crystal & space group & system & functional & conduction band minimum below the vacuum level [eV] \\
\hline
CdZnSe2 & P3m1 & (11-20) surface, 6.2 Å film & LDA & 4.0 \\